Simulation summary

| formula | case | functional | remark | result |
|---|---|---|---|---|
| bare a-HfO2 | etch step CCl4(g) → CCl3 (near the surface, with no covalent bond to it) + Cl (on 1 Hf), where the CCl3 is held as a cation (CCl4 breaking its C-Cl bond), surface area of 1.19 nm² per cell | r²SCAN+rVV10 | one patch of a glass that a learned potential made | Bader charge of the reacting O atom in the activated complex -1.34 e; Bader charge of the reacting Hf atom in the activated complex 2.68 e; Bader charge of the reacting C atom in the activated complex 0.48 e; Bader charge of the reacting Cl atom in the activated complex -0.60 e |
| amorphous SiO2 with 4.1×10¹⁴ OH/cm² | reaction O-H* + MoO2Cl2 → O-MoO2Cl* + HCl at a full inhibitor layer of hexamethyldisilazane (bound by SiMe3(NHSiMe3) + H* → SiC3H9* + SiC3H11N; 2.8 per nm²), less one molecule per cell,, A = 1.45 nm² per cell | r²SCAN+rVV10 | one patch of a glass that a learned potential made; the slab has a lower form | q_B(reacting O, TS) from Bader charge analysis -1.40 e; q_B(reacting H, TS) from Bader charge analysis 0.52 e; q_B(reacting Mo, TS) from Bader charge analysis 2.56 e; q_B(reacting Cl, TS) from Bader charge analysis -0.57 e |
| Ru(0001) with 8.9×10¹⁴ O/cm² on its terrace | etch step *RuO + *O → RuO2(g) (the Ru is an adatom, and takes O from the terrace), surface area of 1.01 nm² per cell | r²SCAN+rVV10 | - | Bader charge of the reacting O atom in the activated complex -0.85 e |
| fluorinated α-Al2O3(1-102), with 8.2 terminal F and 8.2 bridging F per nm² | etch step *AlF3 + HF(g) → *AlF3-F + H (on 1 O) (HF splitting its H-F bond), simulation cell of 1.22 nm² | r²SCAN+rVV10 | the saddle covers only a later part of the step; the surface is metastable, as it has a lower form; charges from the smooth valence density | Bader charge Q_B (reacting O, TS) -1.59 e; Bader charge Q_B (reacting Al, TS) 2.54 e; Bader charge Q_B (reacting F, TS) -0.78 e; Bader charge Q_B (reacting H, TS) 0.71 e |
| Cu2O(100) surface bearing 5.6 bridging OH groups per nm², representing the native oxide of copper | reaction O-H* + MoCl5 → O-MoCl4* + HCl at a full inhibitor layer of bis(dimethylamino)dimethylsilane (bound by SiMe2(NMe2)2 + H* → SiC4H12N* + C2H7N; 1.4 per nm²), A = 1.43 nm² per cell | r²SCAN+rVV10 | an unconfirmed saddle | q_B(reacting O, TS) from Bader charge analysis -1.13 e; q_B(reacting H, TS) from Bader charge analysis 0.51 e; q_B(reacting Mo, TS) from Bader charge analysis 1.89 e; q_B(reacting Cl, TS) from Bader charge analysis -0.61 e |
| bare Mo(110) | reaction MoOF4 → MoF4* + O* at a full inhibitor layer of aniline (bound by aniline → C6H6N* + ½ H2; 2.6 per nm²), 1.54 nm² cell | r²SCAN+rVV10 | an unconfirmed saddle | q_B(reacting O, TS) from Bader charge analysis -1.17 e |
| OH- and NH-terminated β-Si3N4(0001) (6.0 OH/nm², 6.0 NH/nm²) | reaction O-H* + HfCp2Me2 → O-Hf(C5H5)Me2* + CpH (HfCp2Me2 = bis(cyclopentadienyl)dimethylhafnium), A = 1.50 nm² per cell | r²SCAN+rVV10 | the slab has a lower form | q_B(reacting O, TS) from Bader charge analysis -1.52 e; q_B(reacting H, TS) from Bader charge analysis 0.30 e; q_B(reacting Hf, TS) from Bader charge analysis 2.23 e |
| hydroxylated monoclinic ZrO2 (-111) surface with a bridging OH density of 4.5 nm⁻² | reaction [C4H10O3P]H* + MoO2Cl2 → [C4H10O3P]MoO2Cl* + HCl at a full inhibitor layer of butylphosphonic acid (bound by BuPO3H2 + OH* → PC4H10O3* + H2O; 4.5 per nm²), A = 1.33 nm² per cell | r²SCAN+rVV10 | an unconfirmed saddle; the reference layer relaxed to a lower form | q_B(reacting O, TS) from Bader charge analysis -1.36 e; q_B(reacting H, TS) from Bader charge analysis 0.50 e; q_B(reacting Mo, TS) from Bader charge analysis 2.55 e; q_B(reacting Cl, TS) from Bader charge analysis -0.52 e |